compound, symmetry, functional, remark, result
Li2WCl6, R-3, r2SCAN+U+rVV10, -, W-projected spin moment magnitude from a calculation with spin-orbit coupling 1.23 μB
Cs₂RbKTe₂O₆, P-3m1, r2SCAN with spin–orbit coupling, -, spin-orbit-induced spin splitting in the valence band 0.00 meV; valence-band spin-splitting coefficient α 0.00 eV Å; conduction-band spin splitting 0.00 meV; spin-splitting coefficient αCB 0.00 eV Å
NaAg2NiF6, P21/c, HSE06 hybrid DFT, -, calculated band-gap energy 0.00 eV
RhMg₃La, P2₁/m, r2SCAN meta-GGA, "metallic, and in good metals electrons carry most of the heat", Pugh ratio (K/G) 2.47; P-wave velocity VP 4.09 km/s; sound velocity vT (shear mode) 2.10 km/s; mean acoustic wave velocity 2.35 km/s; characteristic Debye temperature Θ 245 K; minimal lattice thermal conductivity (k_min) 0.56 W/(m·K)